With DFT-r2SCAN, we obtain for Co3 Ni1 V12 (Pmmm, No. 47) an elastic modulus c11 of 430 GPa, an elastic modulus c12 of 123 GPa, an elastic modulus c13 of 123 GPa, an elastic modulus c22 of 429 GPa, an elastic modulus c23 of 124 GPa and an elastic modulus c33 of 429 GPa.
Calculations on As1 Ru1 Zr1 (P-62m, No. 189) with DFT-r2SCAN yield an elastic modulus c11 of 316 GPa, an elastic modulus c12 of 139 GPa, an elastic modulus c13 of 151 GPa, an elastic modulus c33 of 299 GPa and an elastic modulus c44 of 92.5 GPa.